tetragonal Ir2FeW (space group P4/mmm) by r2SCAN -> bulk elastic modulus 356 GPa